When a neutral platinum-site vacancy in Pt₁₂W [Im3̄] (26-atom supercell) is calculated with WC, the electronic DOS in a window of about ±0.4 eV centered on the Fermi energy is 1.093 states/eV per atom.
When a (110) slab of Pt₄Ta₃ [I4/mmm] (11.9 Å thick film) is calculated with WC, the WF is 4.72 eV.
When AlCuSSe [Cc] is calculated with PET-OMat-S (machine-learned potential), the atomic volume is 20.3 Å³ per atom.
We ran HISS+SOC on a (010) slab of BiAs₃Se₆ [P2₁/m] (5.7 Å thick film) and found that its theoretical electronic band gap is 1.02 eV.
We ran LC-ωPBE on chromium-site cadmium in CrMnF₅ [C2/c] (16.7% Cd doping) (remark: doubtful: the cell isn't fully relaxed) and found that its theoretical maximum bandgap in the neighbourhood of the Fermi energy is 3.696 eV, its theoretical gap between the highest occupied and lowest unoccupied levels is 3.696 eV, its net μ_spin per cell is 44 Bohr magnetons and its largest local spin magnetic moment μ_spin is 4.422 Bohr magnetons.
We ran DFT-HSE06 on a (101̄0) slab of La₃As₂S [P3̄m1] (11.1 Å thick film) and found that its electronic DOS in a window of about ±0.2 eV centered on the Fermi energy is 0.491 states/eV per atom.
We ran PET-OMat-S (machine-learned potential) on a neutral vanadium-on-platinum antisite (site 3 of 4) in Pt₄MoVSi₆ [Pm] (24-atom cell, μi = μi(pure element)) and found that its formation enthalpy is 1.59 eV.
When a neutral arsenic-site vacancy in Ga₃P₂As [P6₃mc] (36-atom cell, μi = μi(pure element)) is calculated with DFT-PBEsol (remark: doubtful), the formation enthalpy is 2.95 eV.
We ran rev-vdW-DF2 on Ba6PtS5 [C2/m] (remark: doubtful) and found that its hole conductivity effective mass (directional harmonic mean) is 0.912 mₑ.
When SrBaSbCl [R3m] is calculated with DFT-r2SCAN, the hole conductivity effective mass (directional harmonic mean) is 0.657 mₑ, the G_VRH is 10.69 GPa, the Hill-averaged Young's modulus is 27.79 GPa, the single-crystal elastic constant C11 is 44.25 GPa, the single-crystal elastic constant C12 is 21.03 GPa and the single-crystal elastic constant C13 is 16.24 GPa.
We ran EAM (force field) on PtFe₄ [I4/m] and found that its atomic volume is 11.5 Å³ per atom.
When the (110) surface of cubic Rb3Bi [Fm-3m] (6.3 Å film) is calculated with DFT-PBEsol, the electron affinity (EA) is 2.12 eV.
When a (010) slab of Cs₂GeSeTe [P2₁/m] (4.4 Å thick film) is calculated with DFT-HSE06 (remark: doubtful: it includes the strain energy of another functional's geometry), the surface energy is 0.10 J m⁻².
When Ga₄AuAgLa₂ [Amm2] is calculated with DFT-HSE06, the E_f is -0.65 eV per atom.
When scandium-site lanthanum (site 1 of 3) in MnSc₃S₆ [R3] (1 out of 9) is calculated with PBEsol+DMFT, the largest lasting magnetic moment of any d shell in the paramagnetic regime is 4.401 Bohr magnetons and the maximum short-time (τ = 0) d-shell moment is 4.455 Bohr magnetons.
We ran PET-OMat-S (machine-learned potential) on Cr₂MnAg₂S₆ [C2/m] and found that its incompressibility is 43 GPa.
We ran r²SCAN+D3(BJ) on ordered Cd₀.₅Zn₀.₅S [Pmc2₁] and found that its atomic volume is 22.0 Å³ per atom.
We ran DFT-r2SCAN on a (010) slab of AgSbSe [Pnma] (10.7 Å thick film) and found that its average nearest-neighbor distance is 2.578 angstrom, its extent of the slab's atomic coordinates along the surface normal is 8.813 angstrom and its separation of the closest pair of atoms is 2.540 angstrom.
We ran DFT (LDA) on Bi substituting for Sn (12-fold site) in Pt5Sn2 [P4/mmm] (12.5% Bi) and found that its electronic DOS in a window of about ±0.4 eV centered on the Fermi energy is 0.320 states/eV per atom.
When selenium-site tellurium (site 2 of 2) in SnCdAg₂SSe₃ [Cm] (1 out of 12) is calculated with DFT-HSE06, the theoretical gap between the highest occupied and lowest unoccupied levels is 0.745 eV.
We ran DFT-r2SCAN on ordered Ti₄Al₀.₅Ga₂.₅ [C2/m] and found that its theoretical electronic band gap is 0.00 eV.
When a (110) slab of In₂ZnPd₈ [C2/m] (11.7 Å thick film) is calculated with WC, the electronic DOS in a window of about ±0.2 eV centered on the Fermi energy is 0.425 states/eV per atom.
When Al₂Pt₃La [P6/mmm] is calculated with DFT-PBEsol, the electronic DOS in a window of about ±0.4 eV centered on the Fermi energy is 0.374 states/eV per atom.
We ran rigid-ion Morse (force field) on the (10-10) surface of MgZn2O3 [P-3m1] (7.8 Å film) and found that its surface energy is 3.03 J m⁻².
We ran SevenNet-l3i5 (machine-learned potential) on Sb substituting for In in CuAu-ordered CuInS2 [P-4m2] (1 in 8) and found that its ΔE_sub is 1.48 eV.
We ran DFT-PBEsol on a (010) slab of Zn₂Ir₃Y₃Mg [Amm2] (12.2 Å thick film) and found that its WF is 3.06 eV.
We ran DFT-PBEsol on AuLiC₂ [P6̄m2] and found that its G_VRH is 25.90 GPa, its Hill-averaged Young's modulus is 67.39 GPa, its single-crystal elastic constant C11 is 32.81 GPa, its single-crystal elastic constant C12 is 22.25 GPa, its single-crystal elastic constant C13 is 4.87 GPa and its single-crystal elastic constant C33 is 644.6 GPa.
When a (110) slab of ordered ZrIn₀.₅Al₀.₅ [Pmmm] (7.5 Å thick film) is calculated with DFT-r2SCAN, the WF is 4.12 eV.
When a (112̄0) slab of Nb₄GeC₂Sb [P6̄m2] (4.9 Å thick film) is calculated with vdW-DF2, the electronic DOS in a window of about ±0.2 eV centered on the Fermi energy is 0.560 states/eV per atom.
We ran DFT (LDA) on a (100) slab of tetragonal Al₃Zr (4.0 Å thick film) and found that its electronic DOS in a window of about ±0.2 eV centered on the Fermi energy is 0.644 states/eV per atom.
When Ir₆Sc₂B [Fm3̄m] is calculated with DFT-PBEsol, the frequency of the lowest Γ-point optical mode (negative values denote imaginary frequencies) is 111.3 1/cm.
We ran DFT-PBEsol on Cs4TlCl5 [I4] (remark: doubtful) and found that its CBM effective mass is 0.85 mₑ.